Calculated properties

## amorphous In-Ga oxide (In:Ga = 3:1), In atom (bonded to 5 O; 3.77 Å from the defect) at an O vacancy holding one H (charge -1; as H on metal; the missing O was bonded to 3 In and 1 Ga; nearest metals Ga at 1.6 Å, In at 2.3 Å, In at 2.6 Å, In at 3.0 Å and In at 3.6 Å)
r²SCAN results
remark: not checked against measurements; a learned potential made the glass; it may ionize in a larger cell; metals trap two of the electrons, and in HSE06 such forms are almost never as stable as charge +1; without the cell's charged background, about 0.2 eV higher per unit of positive charge; with the core hole its sign may differ
initial-state In 1s core-level binding energy shift relative to the In average in the defect-free film: -0.19 eV
ΔE<sub>B</sub>(In 1s, initial state) with respect to the same site in the defect-free cell: -0.10 eV